Computed values

We ran HSE06 ΔSCF on r²SCAN+rVV10 geometries on a surface Al atom (bonded to 5 O, and to O of the adsorbate; 0.2 Å below the adsorbate-free surface's top heavy atom) beside intact adsorbed MeOH on pristine α-Al2O3(1-102) (coverage 0.82 × 10¹⁴ cm⁻²) and found that its Al 2p3/2 core-level shift with respect to the substrate line is 0.14 eV. We ran PBEsol ΔSCF on r²SCAN+rVV10 geometries on a surface Al atom (bonded to 3 N, and to Cl of the adsorbate; 1.7 Å below the adsorbate-free surface's top heavy atom) beside reacted SiH2Cl2 (split into ClH2Si (on Al and F) and Cl (on Al)) on AlN(0001) with 3/4 ML of F (1 ML = one per top-layer Al atom) (coverage 1.00 × 10¹⁴ cm⁻²) (remark: its lab check passed, but had no case like this; the slab has an unscreened polarization field; the slab's own field lowers the top's lines by roughly 0.55 eV against the substrate's; other products may be lower) and found that its Al 2p3/2 core-level shift with respect to the substrate line is -0.19 eV. When an Al atom (in AlCl2; bonded to 2 Cl, and to 2 O of the surface) of the adsorbed product of the step O-H* + AlCl3 → O-AlCl2* + HCl on amorphous HfO2 with 6.7 OH per nm² (coverage 0.84 per nm²) is calculated with HSE06 ΔSCF on r²SCAN+rVV10 geometries (remark: not checked against measurements; one small patch, and a learned potential made the glass; the product may have lower forms), the Al 2p3/2 binding energy shift relative to Al bonded to 3 Cl in gas-phase AlCl3 is -3.89 eV. We ran r²SCAN ΔSCF on r²SCAN+rVV10 geometries on an Al atom (in C2H6Al; bonded to 2 C, and to Br of the surface) of reacted AlMe3 (split into C2H6AlBr (with Br from the slab, with no bond to the surface) and CH3 (on Si)) on bromine-passivated Si(100)-2×1 surface with a single Br on every dimer atom (coverage 0.85 × 10¹⁴ cm⁻²) (remark: not checked against measurements; other products may be lower) and found that its XPS chemical shift of Al 2p3/2 with respect to Al bound to 3 C in gaseous trimethylaluminium is -0.16 eV, its initial-state effect on the Al 2p3/2 CLBE shift, referenced to Al bonded to 3 C in AlMe3 vapor is 1.26 eV and its final-state part of the Al 2p3/2 CLS vs. Al bonded to 3 C in gas-phase trimethylaluminum is -1.42 eV. We ran HSE06 ΔSCF on r²SCAN+rVV10 geometries on an Al atom (bonded to 2 C and Cl, and to F of the surface) of intact adsorbed AlMe2Cl on amorphous SiO2 surface with F at an areal density of 4.1 atoms/nm² (coverage 0.69 × 10¹⁴ cm⁻²) (remark: not checked against measurements; one small patch, and a learned potential made the glass; the surface is metastable, as it has a lower form; at best metastable, as a reacted form is lower) and found that its ΔBE(Al 2p3/2) vs. Al bonded to 2 C and Cl in AlMe2Cl(g) is -0.87 eV. We ran PBEsol ΔSCF on r²SCAN+rVV10 geometries on an Al atom (in CH3Al; bonded to C, and to 4 Mo of the surface) of reacted AlMeCl2 (split into CH3Al (on Mo) and 2 × Cl (on Mo)) on Mo(110) (clean surface) (coverage 0.89 × 10¹⁴ cm⁻²) (remark: not checked against measurements; other products may be lower) and found that its core-level Al 2p3/2 binding-energy shift (relative to Al bonded to C and 2 Cl in gaseous AlMeCl2, after adding the adsorbate-free surface's work function) is -4.56 eV.